Calculated properties

## monoclinic Hf₂TiWNi₂Si₆ in Cm, #8
MS0 results
remark: doubtful: the average over energy may be far from the value at the Fermi level itself, and can even change the other way
density of states within about 0.4 eV of the Fermi level: 0.519 states/eV per atom

## tetragonal CrPt in P4/mmm, #123, -2% uniaxial strain along [001]
GGA-PBEsol results
density of states within about 0.4 eV of the Fermi level: 0.981 states/eV per atom
largest spin moment on one atom: 1.788 μB
energy relative to the unstrained cell: 6.493 meV/atom
uniaxial stress, positive in tension: -7.035 GPa
measured: unstrained CrPt (CuAuI type, P4/mmm): ordered moment = 2.24 μB (for Cr, 300 K, atomically ordered)

## monoclinic HfTi₄N in C2/c, #15
GGA-PBEsol results
density of states within about 0.4 eV of the Fermi level: 0.942 states/eV per atom

## tetragonal Ni₁₂In₃Sn in P4/mmm, #123
GGA-PBEsol results
density of states within about 0.4 eV of the Fermi level: 1.100 states/eV per atom
spin polarisation near the Fermi level: -21.91 %
largest spin moment on one atom: 0.251 μB

## triclinic HfNbTaTiC₄ in P-1, #2, -0.8% biaxial strain in the (100) plane
HSE12 results
density of states within about 0.4 eV of the Fermi level: 0.213 states/eV per atom

## monoclinic Hf₂TiMoO₈ in C2/m, #12
r²SCAN results
density of states within about 0.4 eV of the Fermi level: 0.164 states/eV per atom
spin polarisation near the Fermi level: 99.69 %
largest spin moment on one atom: 1.647 μB

## orthorhombic Mg₄Pd₃Cu in Cmmm, #65
optPBE-vdW results
density of states within about 0.4 eV of the Fermi level: 0.352 states/eV per atom

## Sc2TiN3 in I4/mmm
HSE results
density of states within about 0.4 eV of the Fermi level: 0.190 states/eV per atom

## ZrIrCuAl in P4/nmm
GGA-PBEsol results
density of states within about 0.4 eV of the Fermi level: 0.506 states/eV per atom
energy relative to the F-43m order: 71.73 meV/atom

## BaBi4O6Br2 in I4/mmm
rVV10 results
density of states within about 0.4 eV of the Fermi level: 0.213 states/eV per atom
shear modulus (Hill average): 24.84 GPa
Young's modulus (Hill average): 63.08 GPa
elastic constant C11: 108.2 GPa
elastic constant C12: 61.15 GPa
elastic constant C13: 24.51 GPa

## MnRh5Ga6 in Immm, on the lattice of MnCo5Ga6
HSE results
density of states within about 0.4 eV of the Fermi level: 0.159 states/eV per atom

## orthorhombic Co₆Mg₃Al₂Si in Immm, #71, at 3 GPa
LDA results
density of states within about 0.4 eV of the Fermi level: 0.707 states/eV per atom

## tetragonal Zr₄NiGa in P4/mcc, #124, at 6 GPa
WC results
density of states within about 0.4 eV of the Fermi level: 1.201 states/eV per atom

## Hf2TaVCr8 in P-4m2
HSE results
density of states within about 0.4 eV of the Fermi level: 0.418 states/eV per atom

## tetragonal Os₂Rh₅Cu in I4/mmm, #139
r²SCAN results
density of states within about 0.4 eV of the Fermi level: 1.223 states/eV per atom

## monoclinic Ni₈As₂P in C2/m, #12
GGA-PBEsol results
density of states within about 0.4 eV of the Fermi level: 0.570 states/eV per atom
shear modulus (Hill average): 51.26 GPa
Young's modulus (Hill average): 141.8 GPa
Poisson's ratio (Hill average): 0.383
longitudinal speed of sound in a polycrystal: 5.568 km/s
transverse speed of sound in a polycrystal: 2.421 km/s

## HfMnRhIr in P-42m
GGA-PBEsol results
density of states within about 0.4 eV of the Fermi level: 0.519 states/eV per atom
spin polarisation near the Fermi level: -5.19 %
largest spin moment on one atom: 3.761 μB

## monoclinic Zr₄HfCrN₆ in C2/m, #12
AM05 results
density of states within about 0.4 eV of the Fermi level: 0.344 states/eV per atom
spin polarisation near the Fermi level: -9.13 %
largest spin moment on one atom: 1.396 μB

## UCo2Si2 in Fmmm, +3% biaxial strain in the (001) plane
GGA-PBEsol results
density of states within about 0.4 eV of the Fermi level: 1.459 states/eV per atom
spin polarisation near the Fermi level: 9.72 %
largest spin moment on one atom: 1.365 μB
energy relative to the unstrained cell: 6.831 meV/atom
mean in-plane stress, positive in tension: 3.961 GPa

## monoclinic Sr₄Mg₄Ga₃Sn in Pm, #6
LAK results
density of states within about 0.4 eV of the Fermi level: 0.551 states/eV per atom

## tetragonal Fe₃PdNi₁₂ in P4/mmm, #123
r²SCAN+rVV10 results
density of states within about 0.4 eV of the Fermi level: 0.728 states/eV per atom
spin polarisation near the Fermi level: -59.81 %
largest spin moment on one atom: 3.198 μB

## orthorhombic VFeNi₄ in Cmmm, #65
LDA results
density of states within about 0.4 eV of the Fermi level: 1.150 states/eV per atom
largest spin moment on one atom: 1.346 μB

## Sr3TiFe2O9 in P4/mmm
TASK results
density of states within about 0.4 eV of the Fermi level: 0.117 states/eV per atom
spin polarisation near the Fermi level: 39.87 %
largest spin moment on one atom: 3.614 μB

## cubic MnZn₁₂ in Im-3, #204
optB88-vdW results
density of states within about 0.4 eV of the Fermi level: 0.418 states/eV per atom
spin polarisation near the Fermi level: -9.29 %
largest spin moment on one atom: 2.579 μB

## trigonal Cr₂BiTe₆ in P-31m, #162, spins ferromagnetic
GGA-PBEsol results
density of states within about 0.4 eV of the Fermi level: 0.553 states/eV per atom
spin polarisation near the Fermi level: 7.42 %
largest spin moment on one atom: 2.623 μB

## YB12 in Fm-3m
SCAN results
density of states within about 0.4 eV of the Fermi level: 0.073 states/eV per atom

## InB7P6As2 in P3m1, -0.8% biaxial strain in the (0001) plane
r²SCAN+D3(BJ) results
density of states within about 0.4 eV of the Fermi level: 0.101 states/eV per atom
energy relative to the unstrained cell: 2.289 meV/atom
mean in-plane stress, positive in tension: -3.199 GPa

## monoclinic Fe₆PtPd in C2/m, #12, P4/mmm order
optPBE-vdW results
density of states within about 0.4 eV of the Fermi level: 1.225 states/eV per atom
spin polarisation near the Fermi level: -35.66 %
largest spin moment on one atom: 2.598 μB

## orthorhombic Al₇P₃AsSb₃ in Imm2, #44
r²SCAN results
density of states within about 0.4 eV of the Fermi level: 0.310 states/eV per atom

## triclinic Sr₄Ru₂CoNiSi₄ in P1, #1
r²SCAN+SOC results
density of states within about 0.4 eV of the Fermi level: 0.577 states/eV per atom

## NiPtAuZn in P4/mmm, spins ferromagnetic
LDA results
density of states within about 0.4 eV of the Fermi level: 0.975 states/eV per atom
largest spin moment on one atom: 0.000 μB

## tetragonal Sc₂AuIn₈ in P4/mmm, #123
LDA results
density of states within about 0.4 eV of the Fermi level: 0.461 states/eV per atom